Within r2SCAN, the (1 1 0) surface of tetragonal Fe3B (space group I-4, #82) is found to have a surface energy σ of 2.34 J m-2. CuAu-ordered In0.5Al0.5As was studied in HSE06, where its calculated minimum direct energy gap equals 1.53 eV and its calculated band gap with SOC equals 1.42 eV. InTiNi2 (space group Pmma, #51) was studied in r2SCAN, where its mean atomic volume equals 14.3 Å³/atom. ordered SrTe0.4S0.6 (space group R-3m, #166) was studied in r2SCAN+rVV10, where its ρ_calc equals 4.25 g/cm^3, its energy above the lowest-energy combination of other phases equals 39 meV per atom and its cohesion energy equals 4.67 eV per atom. AgLaO2 (space group R-3m, #166) was studied in r2SCAN, where its ρ_calc equals 5.95 g/cm^3, its energy above the lowest-energy combination of other phases equals 23 meV per atom and its cohesion energy equals 5.49 eV per atom. Within r2SCAN, Ni3S4 (space group Fd-3m) is found to have a shear elastic modulus of 51 GPa and an E-modulus of 132 GPa. CaTi4Sn3O12 (space group P4mm) was studied in r2SCAN, where its ρ_calc equals 4.86 g/cm^3, its energy above the lowest-energy combination of other phases equals 67 meV per atom and its cohesion energy equals 5.95 eV per atom. Within r2SCAN+rVV10, a neutral Ba-site vacancy (V_Ba) in PdBa2H4 (space group P1, #1) (at the Ba-rich extreme) is found to have an energy of formation of 3.28 eV. The (1 0 1) surface of ZnCdHg2S4 (space group P2, #3) was studied in r2SCAN, where its surface energy σ equals 0.42 J m-2. The (113) surface of BaSr2AgCdS3F3 (space group P-4m2) was studied in r2SCAN, where its surface energy σ equals 0.63 J m-2. Within r2SCAN+rVV10, NbBa2O4 (space group I4/mmm, #139) is found to have a magnetic moment per atom of 0.00 μB per atom. Within r2SCAN, Hf3NiS6 (space group C2/m, #12) is found to have a ρ_calc of 6.09 g/cm^3, an energy above the lowest-energy combination of other phases of 45 meV per atom and a cohesion energy of 5.73 eV per atom.